{"compound": "GaAsSe", "space_group": "Pnma", "system": "(001) surface plane", "method": "r2SCAN+rVV10", "specific surface energy [J/m²]": 0.16}
{"compound": "trigonal lithium niobate", "system": "(11-23) surface plane", "method": "r2SCAN meta-GGA", "specific surface energy [J/m²]": 1.18}
{"compound": "Ac3Pt8Au", "space_group": "R3m", "system": "(10-14) surface plane", "method": "r2SCAN meta-GGA", "specific surface energy [J/m²]": 1.22}
{"compound": "LaCrSe3", "space_group": "Pnma", "system": "(001) surface plane", "method": "r2SCAN+rVV10", "specific surface energy [J/m²]": 0.89}
{"compound": "CaCu2SiTeSe3", "space_group": "Cm", "system": "(110) surface plane", "method": "r2SCAN meta-GGA", "specific surface energy [J/m²]": 0.36}
{"compound": "Hg2SeS", "space_group": "P-4m2", "system": "(112) surface plane", "method": "r2SCAN meta-GGA", "specific surface energy [J/m²]": 0.21}
{"compound": "CuInSnSe4", "space_group": "Imma", "system": "(103) surface plane", "method": "r2SCAN meta-GGA", "specific surface energy [J/m²]": 0.37}
{"compound": "Sr14Nb6O29", "space_group": "P1", "system": "(10-1) surface plane", "method": "r2SCAN meta-GGA", "remark": "perhaps lowered by a distortion", "specific surface energy [J/m²]": 0.91}